First-principles data

| formula | space group | case | method | remark | result |
|---|---|---|---|---|---|
| hydroxylated α-Al2O3(0001), with 15.3 bridging OH per nm² | - | I atom (no bond to the surface; accepting 3 H bonds from O) of reacted HI (split into I (with no bond to the surface) and H (on O)), coverage 0.73 per nm² | r2SCAN+rVV10 | other products may be lower | length of the shortest hydrogen bond accepted from O (H to acceptor) 2.19 Å; height along the surface normal, measured from the adsorbate-free slab's topmost heavy atom 3.0 Å |
| N at the (10-11)[1-210] symmetric tilt grain boundary in hcp Ru | - | 1.52 solute atoms per nm² | RPBE | the same calculation in r2SCAN missed its lab check | strongest-binding-site segregation energy, relative to the most stable site in bulk Ru (negative if bound) -0.63 eV |
| Σ35 (513)[11-2] symmetric tilt grain boundary in CsCl-type NiAl | - | - | DFT (r2SCAN) | not checked against measurements | grain boundary energy 1.326 J/m2; ΔV/A 0.38 Å |
| CoSi<sub>2</sub> | #225 | Si-site Ni | DFT (r2SCAN) | not checked against measurements | E<sub>f</sub> − E<sub>f</sub>,min for Ni sites, Co-rich limit bounded by zero native defect formation energy 1.75 eV; E<sub>f</sub> − E<sub>f</sub>,min for Ni sites, Si-rich limit bounded by zero native defect formation energy 3.15 eV; relative formation energy of Ni (most stable site = 0) at chemical potentials midway between the two limits 2.45 eV |
| CaPtGe | #62 | crystal structure from r2SCAN, cell edges b, a, c in order of increasing length | r2SCAN+SOC | - | ⟨v<sub>F</sub>⟩ 5.52 ×10⁵ m/s |
| underdense amorphous InGaZnO<sub>4</sub> of density 5.24 g/cm³ | - | O atom (bonded to 2 In and 2 Zn; 2.60 Å from the defect) at interstitial H (charge -1; as H on metal; nearest metals Ga at 1.6 Å, Zn at 2.4 Å, Zn at 2.4 Å, Zn at 2.8 Å and In at 3.0 Å) | DFT (r2SCAN) | not checked against measurements; a learned potential made the glass; usually not the lowest form at this charge; without the cell's charged background, about 0.2 eV higher per unit of positive charge; with the core hole its sign may differ | initial-state oxygen 1s core-electron binding energy minus its mean value in the film without defects -0.20 eV; initial-state O 1s core-level binding energy shift relative to the same atom in the defect-free structure -0.15 eV |
| a-InGaO (In:Ga = 2:1) | - | O atom (bonded to 2 In and 1 Ga; 3.35 Å from the defect) at an O vacancy holding one H (charge -1; as H on metal; the missing O was bonded to 3 In and 1 Ga; nearest metals In at 1.7 Å, Ga at 2.2 Å, In at 2.2 Å, Ga at 2.5 Å and Ga at 3.5 Å) | HSE06 on r2SCAN geometries | such values missed their lab check; a learned potential made the glass; metals trap two of the electrons, and in HSE06 such forms are almost never as stable as charge +1 | electric quadrupole coupling constant C_Q of the O-17 nucleus 4.80 MHz |
| the reaction CCHC* → CHC* + C* on Rh(111) | - | - | harmonic transition-state theory on rev-vdW-DF2 | this method missed its lab check on barriers | log10 of the rate constant of the forward reaction in s⁻¹ at 200 °C 2.1; log10 of the rate constant of the forward reaction in s⁻¹ at 300 °C 4.2; log10 of the rate constant of the forward reaction in s⁻¹ at 400 °C 5.6; log10(k<sub>rev</sub>/s⁻¹) at 300 °C, per site at unit coverages 3.1 |